Within DFT-r2SCAN, ordered CaW<sub>0.5</sub>Mo<sub>0.5</sub>O<sub>4</sub> (#82) is found to have a crystallographic density D<sub>x</sub> of 5.20 g/cc, an energy relative to the most stable decomposition products of 0 meV/atom and a cohesion energy of 6.19 eV/atom. Within DFT-r2SCAN, V<sub>3</sub>Al intermetallic (#223) is found to have a net spin moment of 0.00 μ_B/atom. Within DFT-r2SCAN, WC-type ZrSe is found to have a net spin moment of 0.00 μ_B/atom. Within DFT-HSE06, Rb2Ba2O3 (C2/m) is found to have a calculated direct band gap of 2.48 eV. Within DFT-r2SCAN, VMo<sub>3</sub> intermetallic (#225) is found to have a net spin moment of 0.00 μ_B/atom. Within DFT-r2SCAN, FeCu<sub>2</sub>Al<sub>4</sub> intermetallic (#139) is found to have a net spin moment of 0.00 μ_B/atom. Within r2SCAN+rVV10, CaNi3Al2 (P6/mmm) is found to have a cell volume per atom of 14.7 A^3/atom. Within DFT-r2SCAN, the scandium zirconium nitride ScZr<sub>2</sub>N<sub>2</sub> (#71) is found to have a shear modulus of 98 GPa and a modulus of elasticity of 246 GPa. Within DFT-r2SCAN, the scandium nickel silicide Sc<sub>6</sub>Ni<sub>2</sub>Si (#189) (remark: the magnetic order is undecided) is found to have a largest atom-resolved magnetic moment of 0.11 μB, a μ<sub>0M</sub> of 0.09 T, an unsigned degree of spin polarisation at E<sub>F</sub> of 7 % and a lowest energy among non-FM spin configurations, referenced to FM of 3 meV per magnetic atom. The (20-21) surface of CrN2 (P63/mmc) (no spin) was studied in DFT-r2SCAN, where its surface formation energy equals 2.93 J/m2. Within DFT-HSE06, ordered Sn<sub>0.5</sub>Ge<sub>0.5</sub>Se (#26) is found to have a calculated direct band gap of 1.43 eV and a calculated band gap in the presence of spin-orbit coupling of 1.02 eV. Sr<sub>2</sub>(CN<sub>2</sub>)Cl<sub>2</sub> (#12) was studied in r2SCAN+rVV10, where its shear modulus equals 19 GPa and its modulus of elasticity equals 51 GPa. Within AMSET (on r2SCAN's bands), Cs2MoS4 (Pnma) is found to have an electron mobility in the cell of 3.1 cm²/(V s) and a μ<sub>p</sub> in the cell of 1.4 cm²/(V s). Within AFQMC on cohesion (with the RPA's size correction), cubic antiperovskite lithium oxide chloride is found to have an AFQMC atomization energy per atom of 3.854 eV/atom and a fraction of the cohesive energy due to electron correlation of 31 %. ScGeSe<sub>3</sub> (#148) was studied in HSE06+D3, where its calculated direct band gap equals 1.92 eV, its calculated band gap in the presence of spin-orbit coupling equals 1.62 eV, its crystallographic density D<sub>x</sub> equals 5.02 g/cc and its energy relative to the most stable decomposition products equals 13 meV/atom. Within HSE06 with spin-orbit coupling, AgAlSnS4 (I-4) is found to have a calculated E<sub>gap</sub> of 2.74 eV.